First-principles data

* encounter complex in the gas-phase silyl-transfer reaction between ReCl5 and SiH4 yielding Re(SiH3)Cl4 and HCl, triplet: ωB97X-V r(Re–H) for the extra bond linking the two reactants 1.99 angstrom, Re–H Mayer BO (additional inter-reactant bond) 0.27, net charge of the first reactant fragment from Hirshfeld population analysis -0.13 e, excess of spin-up over spin-down electrons on the first reactant's atoms 2.00